First-principles data

| Crystal | Space group | experimental value | Functional | Remark | Result |
|---|---|---|---|---|---|
| Co₂GaGe₂ | #164 | - | r2SCAN | - | reflectance at 450 nm 43 %; reflectance at 550 nm 46 %; reflectance at 633 nm 51 %; reflectance at 650 nm 51 % |
| SO₃ | #14 | - | r2SCAN+rVV10 | - | effective mass of electrons 0.81 m₀ |
| Tl₂BaWF₈ | #2 | - | r2SCAN+U | - | electron effective mass for density of states calculations 8.8 m₀; NC (300 K) 6.6e+20 per cm³; energy offset of the next same-spin conduction band 0.24 eV; hole density-of-states effective mass 22 m₀; hole effective density of states (Nv) at 300 K 2.7e+21 per cm³; VB1–VB2 splitting in the spin channel of the VBM 0.26 eV |
| Cr₂Co₃Ir₃ | #187 | - | r2SCAN | - | magnetisation μ0M 0.15 T; spin polarisation P(EF) -46 % |
| CuMnTe2 | P-4m2 | - | r2SCAN+rVV10 | - | interband imaginary permittivity ε″ at 3 eV 4.9; interband imaginary permittivity ε″ at 5 eV 10 |
| MnCo₃Pt₁₂ | #123 | - | r2SCAN | - | principal EFG component Vzz at the Mn site -0.19 ×10²¹ V/m²; electric field gradient asymmetry η at the manganese nucleus 0.00; absolute value of the nuclear quadrupole coupling constant of manganese 1.51 MHz; position of the highest-frequency peak in the manganese NQR spectrum 0.452 MHz |
| Na₄SiS₄ | #114 | - | r2SCAN+SOC | - | VB spin splitting 0.00 meV; spin splitting of the conduction band 0.00 meV |
| Ca₃Cu₂Sb₃ | #63 | - | r2SCAN | - | distance between the nearest copper and antimony atoms 2.63 Å; distance between the nearest calcium and antimony atoms 3.08 Å; distance between the nearest calcium and copper atoms 3.10 Å |
| K2MnHf3S8 | R3m | - | r2SCAN+rVV10 | - | basal-plane hole effective mass 1.4 m₀ |
| Ca4MgAg3 | P4/mmm | - | r2SCAN | - | average Bader charge of Ca 1.30 e; average Bader charge of Mg -0.57 e; average Bader charge of Ag -1.54 e |
| Ba₃Sn₂Sb₄ | #15 | - | r2SCAN+rVV10 | - | ΔE_hull 5 meV/atom; cohesive energy Ec 3.62 eV per atom; crystal density 5.34 g/cc; SOC-corrected formation energy -0.865 eV per atom |
| BaMn₃O₆ | #12 | - | r2SCAN+U | - | shear modulus μ 68.5 GPa; tensile modulus 176 GPa; lateral contraction ratio ν 0.28; crystal density 5.64 g/cc; bulk modulus 131 GPa; AU 0.91 |
| NbCuIn | I4mm | - | r2SCAN | metallic, and in good metals electrons carry most of the heat | K/G 2.16; speed of longitudinal sound waves 5.03 km/s; shear-wave speed cs 2.69 km/s; average sound velocity 3.00 km/s; θ_Debye 349 K; minimum lattice thermal conductivity 0.88 W/(m·K) |
| RbK₂AgF₄ | #63 | - | r2SCAN shifted to the HSE06 gap | - | lowest photon energy with direct absorption coefficient α_dir ≥ 1 μm⁻¹ 4.93 eV; calculated offset of the absorption onset above the band gap 0.36 eV; lowest photon energy with direct absorption coefficient α_dir ≥ 10 μm⁻¹ 8.16 eV; direct contribution to the absorption coefficient at 589 nm 0.00 per μm; photovoltaic efficiency limit of a 0.5 μm film from direct optical transitions 0.0 % |
| TaNi₉As₂ | #123 | - | r2SCAN | - | calculated Eg^SOC 0.00 eV |
| CaEu₂AsCl₃ | #123 | - | r2SCAN+rVV10 | - | transport spin polarization Pt 100 % |
| Li₂Mn(AsO₄)(CO₃) | #11 | - | r2SCAN+U | - | principal EFG component Vzz at the Li site -0.134 ×10²¹ V/m²; electric field gradient asymmetry η at the lithium nucleus 0.81; absolute value of the nuclear quadrupole coupling constant of lithium 0.130 MHz; position of the highest-frequency peak in the lithium NQR spectrum 0.072 MHz; principal EFG component Vzz at the Mn site 2.46 ×10²¹ V/m²; electric field gradient asymmetry η at the manganese nucleus 0.17 |
| Rb₂Y₄Cu₄S₉ | #12 | - | r2SCAN | - | hole eff. mass (b direction) 0.82 m₀; hole mass 12° off the a-axis 2.0 m₀; effective hole mass along a direction tilted 12° from the normal to the a–b plane 2.7 m₀ |
| YCuGa₃ | #119 | - | r2SCAN | - | formation energy -0.53 eV per atom |
| hexagonal YMnO₃ | #185 | YMnO3 (hexagonal, P63cm): saturation moment per atom = 0.04 μB (in a saturating field, average per Mn over oxygen-deficient strained film on Al2O3 with coexisting ferromagnetic and antiferromagnetic regions, SQUID magnetometry) | r2SCAN+U | - | magnetisation μ0M 0.25 T |
| K₄Zn₂GeSi | #38 | - | r2SCAN | - | distance between the nearest zinc and silicon atoms 2.35 Å; distance between the nearest zinc and germanium atoms 2.40 Å; nearest-neighbour K–K distance 3.50 Å |
| Zr2Pt3CuSi4 | P-4m2 | - | r2SCAN | - | average Bader volume per Zr atom 14.2 Å³; average Bader volume per Pt atom 23.7 Å³; average Bader volume per Cu atom 11.9 Å³; average Bader volume per Si atom 11.6 Å³ |
| Eu₂PdAuIn₄ | #38 | - | r2SCAN | - | volume per atom 24.1 Å3/atom |
| Cu₂ZnGeTe₄ | #82 | - | r2SCAN+rVV10 | - | germanium 4p occupation number per atom 2.4; tellurium 5s occupation number per atom 1.8; occupied Te 5s band center relative to the Fermi level -11.94 eV; tellurium 5p occupation number per atom 4.6; occupied Te 5p band center relative to the Fermi level -3.46 eV |
| Sr₂In₃Sn₂ | #12 | - | r2SCAN | - | reflectance at 450 nm 61 %; reflectance at 550 nm 65 %; reflectance at 633 nm 64 %; reflectance at 650 nm 64 % |
| RbLu(SeO₃)₂ | #186 | - | r2SCAN | - | energy separation ΔE to the next valence band 0.04 eV |
| PdPt5Cu4 | P4/mmm | - | r2SCAN | - | palladium 4d density of states at the Fermi energy per eV per palladium atom 1.76; platinum 5d density of states at the Fermi energy per eV per platinum atom 1.16; copper 3d density of states at the Fermi energy per eV per copper atom 0.49 |
| NiCoP₄O₁₂ | #15 | - | r2SCAN+U | - | largest sphere-integrated spin magnetic moment 2.64 Bohr magnetons; ΔE (lowest non-altermagnetic order minus lowest altermagnetic order) -1.0 meV per magnetic atom |
| A15 Cr₃Ge | - | - | r2SCAN | - | absolute value of the nuclear quadrupole coupling constant of germanium 5.01 MHz; position of the highest-frequency peak in the germanium NQR spectrum 0.836 MHz |
| Na₃Ca₂TcO₆ | #12 | - | r2SCAN | - | distance between the nearest technetium and oxygen atoms 1.96 Å; distance between the nearest calcium and oxygen atoms 2.32 Å; distance between the nearest sodium and oxygen atoms 2.36 Å |
| LaNiRhSnSb | #129 | - | r2SCAN | - | reflectance at 450 nm 43 %; reflectance at 550 nm 48 %; reflectance at 633 nm 55 %; reflectance at 650 nm 55 % |
| MgTa₂Ir₂ | #127 | - | r2SCAN | - | volume-specific absorption cross-section σ_abs/V of a small sphere in H₂O (400–700 nm) 11 μm²/μm³; volume-specific absorption cross-section σ_abs/V of a small sphere in H₂O (700–1350 nm) 4.4 μm²/μm³ |